First-principles data

Formula & System & Method & Minimum Wiberg bond order between Ag and a carboxyl O of the ligand & Highest Ag–O(carboxyl) Wiberg bond order & Smallest WBI between Ag and a coordinated water molecule & max Wiberg BO for Ag–aqua bonds \\
\hline
[Ag(C2O4)(H2O)2]⁻ in aqueous solution & roughly tetrahedral, singlet, ligand bound by 2 carboxyl O; ligand, in any protonation state: oxalate & ωB97M-V/SMD//B3LYP-D4 with no outer waters & 0.11 & 0.12 & 0.06 & 0.13 \\
aqueous [Ag(C3H2O4)(H2O)2]⁻ & roughly seesaw, singlet, ligand bound by 2 carboxyl O; ligand, in any protonation state: malonate & ωB97M-V/SMD//B3LYP-D4 with no outer waters & 0.05 & 0.18 & 0.04 & 0.15 \\